Computed values

delafossite CuRhO$_2$, temperature: 300, mass of: Rh, mass: 69.7
functional: Boltzmann equation in r2SCAN, with Rh's mass set to 69.7
directionally averaged κ$_L$ at 300 K from the r2SCAN phonon BTE with one element's mass altered: 83.71 W/(m K)
maximum directional κ$_L$ at 300 K from the r2SCAN phonon Boltzmann transport equation with one element's mass modified: 84.39 W/(m K)
lowest directional κ$_L$ at 300 K (r2SCAN, phonon BTE, mass of one element altered): 82.37 W/(m K)
lattice thermal conductivity anisotropy κ$_{max}$/κ$_{min}$ at 300 K with one element's mass changed (BTE, r2SCAN): 1.02
κ$_{lat}$ (avg., isotopically pure, 300 K, r2SCAN-BTE, mass of one element modified): 87.03 W/(m K)
r²SCAN BTE mode-averaged phonon linewidth normalized by frequency at 300 K with mass substitution on one element: 0.51 %

(310)-oriented Sc$_4$CoPt surface (space group I422)
functional: DFT-r2SCAN
surface energy per unit area: 1.45 J m-2